r2SCAN run on Mn4RbO8 in C2/m, No. 12 (remark: the magnetic order is undecided) finished: largest local moment = 2.74 μ_B, magnetization = 0.00 T, abs((N_↑ − N_↓)/(N_↑ + N_↓)) at E_F = 0.0 %, energy of the lowest non-ferromagnetic order relative to the ferromagnetic state = -6 meV per magnetic atom
PBE run on GeF2 in Fm-3m, No. 225 finished: ρ = 4.32 g cm⁻³, signed distance to the hull of all other phases (positive above) = 192 meV/atom, energy of cohesion = 3.92 eV atom⁻¹; vs observed: GeF2 (P212121): cohesive energy 4.19 eV per atom (heats of formation); GeF2 (orthorhombic, P212121): density 3.64 g/cm³ (298 K)
r2SCAN+U run on Mn2Fe3VO8 in C2/m finished: volume per atom = 14.5 A^3/atom
HSE06 run on CuNa3F4 in C2, No. 5 finished: computed lowest direct bandgap = 4.44 eV
r2SCAN+rVV10 run on CdAs in P21/c, No. 14 finished: volume per atom = 24.9 A^3/atom
r2SCAN run on Zr3Be5Zn in Cm finished: ΔE_f = -0.20 eV atom⁻¹
r2SCAN run on Mn13Lu10C18 in I-43m, No. 217 finished: ΔE_f = -0.36 eV atom⁻¹
an optimally tuned hybrid run on NaScS2 in R-3m finished: computed VBM–CBM gap = 3.36 eV